First-principles data

formula  space group  method  result
rhombohedral La6ZrO12  R-3  DFT (r2SCAN)  number of electrons in occupied 2p states per O atom 4.7; EF-referenced center of mass of the occupied O 2p partial DOS -1.42 eV
hexagonal Th2NbB6C3  P6/mmm  DFT (r2SCAN)  number of electrons in occupied 6d states per Th atom 2.1; number of electrons in occupied 5f states per Th atom 0.7; EF-referenced center of mass of the occupied Th 5f partial DOS -2.24 eV; number of electrons in occupied 4d states per Nb atom 3.9; EF-referenced center of mass of the occupied Nb 4d partial DOS -3.03 eV; number of electrons in occupied 2p states per B atom 2.4
monoclinic ordered Sn3PSe1.5S0.5  C2/m  r²SCAN+rVV10  number of electrons in occupied 5s states per Sn atom 1.8; EF-referenced center of mass of the occupied Sn 5s partial DOS -6.16 eV; number of electrons in occupied 5p states per Sn atom 1.9; number of electrons in occupied 3p states per P atom 3.7; EF-referenced center of mass of the occupied P 3p partial DOS -3.41 eV; number of electrons in occupied 4p states per Se atom 4.5
tetragonal SrPdSb  I4_1md  r²SCAN+rVV10  number of electrons in occupied 4d states per Pd atom 9.5; EF-referenced center of mass of the occupied Pd 4d partial DOS -2.87 eV; number of electrons in occupied 5s states per Sb atom 1.7; EF-referenced center of mass of the occupied Sb 5s partial DOS -9.41 eV; number of electrons in occupied 5p states per Sb atom 4.1; EF-referenced center of mass of the occupied Sb 5p partial DOS -2.43 eV
orthorhombic Sc2O2Se  Fddd  DFT (r2SCAN)  number of electrons in occupied 3d states per Sc atom 1.3; barycentre of the filled part of the Sc 3d band referenced to the valence band edge Ev -3.72 eV; number of electrons in occupied 2p states per O atom 4.9; barycentre of the filled part of the O 2p band referenced to the valence band edge Ev -4.08 eV; number of electrons in occupied 4p states per Se atom 4.8; barycentre of the filled part of the Se 4p band referenced to the valence band edge Ev -1.80 eV
rhombohedral SrCuAl2  R3m  DFT (r2SCAN)  number of electrons in occupied 3d states per Cu atom 9.7; EF-referenced center of mass of the occupied Cu 3d partial DOS -3.64 eV; number of electrons in occupied 3p states per Al atom 2.7; EF-referenced center of mass of the occupied Al 3p partial DOS -2.62 eV
cubic Nb6VGa  Pm-3  DFT (r2SCAN)  number of electrons in occupied 4p states per Ga atom 2.4; EF-referenced center of mass of the occupied Ga 4p partial DOS -2.51 eV
monoclinic zinc succinate  C2  DFT (r2SCAN)  number of electrons in occupied 3d states per Zn atom 9.9; barycentre of the filled part of the Zn 3d band referenced to the valence band edge Ev -3.76 eV; number of electrons in occupied 1s states per H atom 0.7; barycentre of the filled part of the H 1s band referenced to the valence band edge Ev -4.25 eV; number of electrons in occupied 2p states per C atom 2.5; barycentre of the filled part of the C 2p band referenced to the valence band edge Ev -4.52 eV
tetragonal WCr3  P4/mmm  DFT (r2SCAN)  number of electrons in occupied 5d states per W atom 5.0; EF-referenced center of mass of the occupied W 5d partial DOS -2.91 eV; number of electrons in occupied 3d states per Cr atom 5.1; EF-referenced center of mass of the occupied Cr 3d partial DOS -2.41 eV
hexagonal ScFe6Sn6  P6/mmm  DFT (r2SCAN)  number of electrons in occupied 5p states per Sn atom 3.0; EF-referenced center of mass of the occupied Sn 5p partial DOS -3.88 eV
MgCu4Sn-type GdMgNi4  -  DFT (r2SCAN)  number of electrons in occupied 5d states per Gd atom 2.9; EF-referenced center of mass of the occupied Gd 5d partial DOS -2.63 eV; number of electrons in occupied 4f states per Gd atom 7.1; EF-referenced center of mass of the occupied Gd 4f partial DOS -4.55 eV; number of electrons in occupied 3d states per Ni atom 8.9; EF-referenced center of mass of the occupied Ni 3d partial DOS -1.80 eV
orthorhombic CaRhZn4  Pmma  DFT (r2SCAN)  number of electrons in occupied 4d states per Rh atom 9.0; EF-referenced center of mass of the occupied Rh 4d partial DOS -2.48 eV; number of electrons in occupied 3d states per Zn atom 10; EF-referenced center of mass of the occupied Zn 3d partial DOS -7.31 eV
NiRh9Ir2  P4/mmm  DFT (r2SCAN)  number of electrons in occupied 3d states per Ni atom 8.7; EF-referenced center of mass of the occupied Ni 3d partial DOS -2.11 eV; number of electrons in occupied 4d states per Rh atom 8.2; EF-referenced center of mass of the occupied Rh 4d partial DOS -3.20 eV; number of electrons in occupied 5d states per Ir atom 7.8; EF-referenced center of mass of the occupied Ir 5d partial DOS -3.67 eV
monoclinic VRh2Pt6  C2/m  DFT (r2SCAN)  number of electrons in occupied 3d states per V atom 3.7; EF-referenced center of mass of the occupied V 3d partial DOS -2.53 eV; number of electrons in occupied 4d states per Rh atom 8.2; EF-referenced center of mass of the occupied Rh 4d partial DOS -2.82 eV; number of electrons in occupied 5d states per Pt atom 8.9; EF-referenced center of mass of the occupied Pt 5d partial DOS -3.78 eV
tetragonal CrPd12Al3  P4/mmm  DFT (r2SCAN)  number of electrons in occupied 3d states per Cr atom 4.8; EF-referenced center of mass of the occupied Cr 3d partial DOS -1.85 eV; number of electrons in occupied 4d states per Pd atom 9.3; EF-referenced center of mass of the occupied Pd 4d partial DOS -2.85 eV; number of electrons in occupied 3p states per Al atom 1.9; EF-referenced center of mass of the occupied Al 3p partial DOS -3.93 eV
rhombohedral ZrTi2Ni9  R-3m  DFT (r2SCAN)  number of electrons in occupied 4d states per Zr atom 3.4; EF-referenced center of mass of the occupied Zr 4d partial DOS -3.43 eV; number of electrons in occupied 3d states per Ti atom 2.9; EF-referenced center of mass of the occupied Ti 3d partial DOS -2.84 eV; number of electrons in occupied 3d states per Ni atom 8.8; EF-referenced center of mass of the occupied Ni 3d partial DOS -2.35 eV